First-principles data

With RPBE//rev-vdW-DF2, we obtain for CH3 adsorbed on Al-terminated RuAl(100) precovered with 1.9 dmbd per nm² (1.61 nm² cell, dmbd: 2,3-dimethylbutadiene) (remark: the same calculation in rev-vdW-DF2 missed its lab check on clean surfaces) an adsorption energy (negative values indicate binding) of -1.94 eV. Calculations on one Ag atom filling a single Ti vacancy 0.2 Å beneath the Si/Ti-terminated (0001) facet of Ti5Si3 with rev-vdW-DF2 (remark: this method missed its lab check on pure metals) yield a substitutional formation energy E_form (Ag supplied by solid silver, Ti removed to solid titanium) of 0.54 eV. With r2SCAN+rVV10//rev-vdW-DF2, we obtain for Al(CH3CH(CH2)CH3)2(MeCp) adsorbed on Al-terminated D023-ZrAl3(110) (remark: the same calculation in rev-vdW-DF2 missed its lab check on binding energies) a Gibbs free energy change on adsorption (harmonic) at 200 °C and 10 Pa of 0.17 eV, a Gibbs free energy change on adsorption (harmonic) at 300 °C and 10 Pa of 0.49 eV and a Gibbs free energy change on adsorption (harmonic) at 400 °C and 10 Pa of 0.80 eV. Calculations on the aqueous cleavage of the Hf-O bond of Hf(OH)3-OHf(OH)3 (a cluster model of HfO2) by F⁻ (6 further explicit waters, etchant at 1 mol/L, a path on which the metal first binds the new group) with LC-ωPBE-D3(BJ)/SMD//B3LYP-D4 (remark: this method missed its lab check; includes the metal's uptake of water; the metal may hold too few waters; forms with a further bridge, which can be much lower, were left out) yield a reactant-complex free energy at 25 °C, referenced to the free reactants of -121.5 kJ mol⁻¹, a Gibbs free energy of the first transition state (Hf-F bond formation) relative to the separated reactants at 25 °C of -88.8 kJ mol⁻¹, a G_rel of the intermediate after coordination of a new non-water ligand to the metal and before bond cleavage (25 °C, reference: separated reactants) of -148.4 kJ mol⁻¹, a relative free energy of TS2 at 25 °C (Hf-O cleavage, separated reactants taken as zero) of -98.2 kJ mol⁻¹ and a Gibbs free energy change from the separated reactants to the product complex at 25 °C of -137.5 kJ mol⁻¹. Calculations on a complex of germanium substituting for zirconium and aluminum substituting for zirconium in m-ZrO2 (lowest-energy structure taken separately for each charge) with HSE06 hybrid DFT (remark: not checked against measurements) yield a change in charged-state formation energy at EF = VBM, q = -1, hydrostatic ΔV/V = -1.5% of -99 meV, a change in charged-state formation energy at EF = VBM, q = -1, hydrostatic ΔV/V = +1.5% of 114 meV, a change in defect formation energy at -2% biaxial strain in the (001) plane for charge state -1, with the Fermi level at the VBM of -633 meV, a change in defect formation energy at +2% biaxial strain in the (001) plane for charge state -1, with the Fermi level at the VBM of 410 meV, a ΔEf (q = -1, EF = E_VBM) at -1% strain under uniaxial stress along [100] of -22 meV and a ΔEf (q = -1, EF = E_VBM) at +1% strain under uniaxial stress along [100] of 29 meV. Calculations on an O atom (neighbours In at 2.07 Å (which has 5 O), In at 2.09 Å (5 O), In at 2.12 Å (5 O)) in indium zinc oxide (amorphous, 5 In per 1 Zn) (quenched, defect-free, sample ID 7) with r2SCAN meta-GGA (remark: not checked against measurements; a learned potential made the glass) yield an initial-state O 1s core-level shift (CLS) from the mean O binding energy in the defect-free film of 0.07 eV. With HSE06 on r2SCAN geometries, we obtain for an O atom (bonded to 2 Ga and 1 Zn at 1.81 to 2.01 Å) in amorphous Ga-Zn oxide (Ga:Zn = 1:1) (defect-free, quenched sample 4) (remark: such values missed their lab check; a learned potential made the glass; the sign means little, as η is near 1) a nuclear quadrupole coupling constant C_Q of ¹⁷O of 5.07 MHz. With r2SCAN on HSE06 geometries, we obtain for Cd on Ga's site next to Cd on Ga's site in zinc-blende GaP (space group F-43m) (charge -1, spin 1/2, about C2v symmetry, nucleus: P with 4 Ga at 2.35 to 2.36 Å, 3.74 Å from the atom with the most spin, mean of 4 alike) (remark: the isotropic part lacks core polarization) an isotropic hfcc a(³¹P) of 11.8 MHz and a b(³¹P) (A∥ = a + 2b) of 7.79 MHz. With HISS, we obtain for interstitial H near the interface of orthorhombic HfO2(100) on amorphous SiO2 (1.5 Å into the amorphous SiO2 from interface 2, bonded to 1 O at charge +1, bonded to 1 Hf + 1 Si at charge -1) (remark: one site in one model; shallow levels aren't counted; its depth differs with its charge) a thermodynamically stable charge state at EF = E_VBM of orthorhombic HfO2 of 1 e and a thermodynamically stable charge state at EF = E_CBM of orthorhombic HfO2 of -1 e. With DFT (PBEsol), we obtain for diffusion of the pair of substitutional Cl and a vacancy on Co sites along the Σ11 (113)[1-10] symmetric tilt grain boundary in fluorite CoSi2 (remark: not checked against measurements) a segregation energy referenced to the identical defect in bulk CoSi2 (negative values favor segregation) of -2.16 eV. With r2SCAN meta-GGA, we obtain for Cl at the Σ3 (111)[1-10] symmetric tilt grain boundary in bcc W (most stable site, one solute atom per 0.70 nm²) a shortest Cl–W interatomic distance involving the solute of 2.27 Å, a Cl solute charge from Bader analysis of -1.02 e and a Voronoi cell volume of the Cl solute of 13.3 Å³. With DFT (PBEsol), we obtain for Si self-diffusion along the Σ7 (321)[-111] symmetric tilt grain boundary in diamond-cubic Si (charge 0) (remark: not checked against measurements) an Ea along [-111], with any defect formation energy included of 2.33 eV and an Ea along [1-45], with any defect formation energy included of 2.43 eV. Calculations on ferroelectric orthorhombic ZrO2 (space group Pca21) with 1.56% of the anion sites occupied by N and 1.56% by F (Zr32O62NF cell at zero stress, coherent polarization reversal via the tetragonal structure) with HSE06 on r2SCAN+rVV10 geometries yield a calculated electronic band gap (at the transition state) of 5.4 eV. With PBEsol ΔSCF on r2SCAN+rVV10 geometries, we obtain for an N atom (in C6H18N3Zr; bonded to 2 C and Zr, and to Hf of the surface; one of 2 alike) of the adsorbed product of the step Zr(NMe2)4 → Zr(NMe2)3* + NMe2* on clean (-111)-oriented monoclinic HfO2 surface (adsorbed at a surface density of 0.76 × 10¹⁴ per cm²) (remark: its lab check passed, but had no case like this; the product may have lower forms) a N 1s binding energy (referenced to the vacuum level of the adsorbate-free surface, calibrated to one measured line) of 403.46 eV. Calculations on the reaction H2O(g) + C2H5* → OH* + C2H6(g) (exchange with a surface group; the molecule's H atom bonds to the surface group's C atom, and the rest of the molecule stays on the surface) at a surface In atom on otherwise H-covered InN(0001) (H on three top atoms in four, a neighbouring In bears H, 1.30 nm² cell) with r2SCAN+rVV10 (remark: not checked against measurements) yield an adsorption energy before reaction (negative if bound) of -1.16 eV, a reaction energy after desorption of the gaseous product, relative to the separated reactants of -0.91 eV, an energy of reaction from isolated reactants to adsorbed products, before any product desorbs of -1.23 eV and an energy of desorption of the gaseous product of 0.32 eV. With PBEsol ΔSCF on HSE06 geometries, we obtain for an O atom (bonded to 3 Si at 1.76 to 1.81 Å; 4.7 Å from the defect's centre; 5.7 Å into the amorphous SiO2 from the other interface) at an O vacancy (charge +2; 3.0 Å into the amorphous SiO2 from the interface) in a stack of amorphous SiO2/amorphous InGaZnO4 heterostructure (remark: atoms' shifts narrowly missed their lab check; one small model of the interface; includes a wider rearrangement of the stack; atoms move off their sites; not converged with the cell's size) a defect-induced shift in the O 1s binding energy of the same atom of 2.87 eV and an initial-state O 1s binding energy shift relative to the same atom in the defect-free structure of 3.20 eV.